Simulation summary

Q: What does rev-vdW-DF2//r²SCAN+rVV10 give for the reaction Hf-N-H* + TaCl5 → Hf-N-TaCl4* + HCl (next cycle's ligand exchange; following N-H* + HfCl4 → N-HfCl3* + HCl and then N-HfCl3* + NH3 → N-HfCl2(NH2)* + HCl and then N-HfCl2(NH2)* + NH3 → N-HfCl(NH2)2* + HCl and then N-HfCl(NH2)2* + NH3 → N-Hf(NH2)3* + HCl; the grafted Hf is bonded to one N and two NH2 of the surface) on β-Si$_3$N$_4$(0001) with mixed NH$_2$ (6.0 per nm²) and NH (6.0 per nm²) termination (surface supercell of 1.50 nm²) (remark: not checked against measurements; other bonds change too)?
A: The adsorption energy before reaction (negative if bound) is -2.32 eV.